Simulation summary

formula  symmetry  functional  shortest Ta nearest-neighbor distance [Å]
Mg2TaN3  C2/c, no. 15  r²SCAN  1.919